tetragonal Ge2Pd2U(100) surface in I4/mmm, 6.1 Å thick film by DFT (LDA) (remark: not the ground state) -> density of states within about 0.2 eV of the Fermi level 2.250 states/eV per atom, spin polarisation near the Fermi level 72.88 %
hexagonal B2GeNb4Sn(11-20) surface in P-6m2, 8.2 Å thick film by DFT (PBEsol) -> density of states within about 0.2 eV of the Fermi level 0.527 states/eV per atom
trigonal AuGa3Sc2 in P3m1 by r2SCAN+SOC -> density of states within about 0.2 eV of the Fermi level 0.225 states/eV per atom
cubic FeHfIrTi in F-43m by DFT (r2SCAN) -> density of states within about 0.2 eV of the Fermi level 0.417 states/eV per atom, mean Fermi velocity 4.066 10⁵ m/s, spin polarisation near the Fermi level 51.04 %, largest spin moment on one atom 1.835 μB
Sc2TaNbGe2 in P-4m2, (001) surface, 7.4 Å film by HSEsol (remark: doubtful) -> density of states within about 0.2 eV of the Fermi level 0.571 states/eV per atom
tetragonal Hf2In5(100) surface in P4/mbm, 5.1 Å thick film by r2SCAN+SOC -> density of states within about 0.2 eV of the Fermi level 0.654 states/eV per atom
tetragonal SbTaTi2(110) surface in P4/mmm, 7.3 Å thick film by DFT (PBEsol) -> density of states within about 0.2 eV of the Fermi level 1.196 states/eV per atom
rhombohedral IrNi in R-3m by SCAN+rVV10 -> density of states within about 0.2 eV of the Fermi level 1.252 states/eV per atom, mean Fermi velocity 4.053 10⁵ m/s